Q: What does DFT-r2SCAN give for O trapped at a vacancy of N in Ta5N6 (space group P63/mcm) (O next to 5 Ta and 1 N) (remark: not checked against measurements; the real crystal is probably full of vacancies, unlike this ideal one)?
A: The interstitial O–vacancy binding energy without zero-point correction (positive = attractive) is 4.47 eV and the ZPE-corrected binding energy of interstitial oxygen to the vacancy (positive for attraction) is 4.51 eV.